Simulation summary

1. Ti6Mn5Si (space group Pmmn): DFT (r2SCAN) Ti–Mn nearest-neighbor distance 2.48 Å, Ti–Si nearest-neighbor distance 2.62 Å
2. Ba3Al2Ge4 (space group C2/m): DFT (r2SCAN) EFG tensor eigenvalue Vzz for Al 1.44 ×10²¹ V/m², Al quadrupolar asymmetry parameter ηQ 0.91, abs(CQ) for Al 5.11 MHz, highest zero-field quadrupole resonance frequency of the Al nuclei 1.37 MHz
3. Sc3HfIn (space group P2_1/m): DFT (r2SCAN) net magnetization 0.00 μ_B/atom
4. Mg2MnWO6 (space group R3): r2SCAN+U W–O nearest-neighbor distance 1.88 Å, Mg–O nearest-neighbor distance 2.00 Å, Mn–O nearest-neighbor distance 2.06 Å
5. Y2SnS4 (space group C2/m): hybrid DFT (HSE06) computed smallest direct gap 2.12 eV, computed band gap with SOC 1.47 eV, computed Eg^dir (with SOC) 2.10 eV
6. Co2NiPt3 (space group Cmmm): DFT (r2SCAN) formation enthalpy -0.14 eV per atom
7. KBeInF6 (space group P21/m): DFT (r2SCAN) K 3p electron count per atom (filled states) 6.0, barycentre of the filled part of the K 3p band referenced to the valence band edge Ev -8.90 eV, In 5s electron count per atom (filled states) 0.4, barycentre of the filled part of the In 5s band referenced to the valence band edge Ev -4.36 eV, In 5p electron count per atom (filled states) 0.6, barycentre of the filled part of the In 5p band referenced to the valence band edge Ev -2.75 eV
8. HfTiRu2H6 (space group Amm2): hybrid DFT (HSE06) computed energy gap 0.00 eV